At the GGA-PBEsol level, the intermetallic NiCu3 (001) surface (Pmmn, #59) (4.3 Å thick layer) shows a theoretical band gap of 0.00 eV. In experiments on bulk Cu0.75Ni0.25 (alloy, Fm-3m), the band gap is 0 eV (metallic, no gap).
At the OFR2 level, Pt substituting for Ti in AlB2-type TiB2 (P6/mmm) (1 in 8) shows a density of states within about 0.4 eV of the Fermi level of 0.198 states/eV per atom.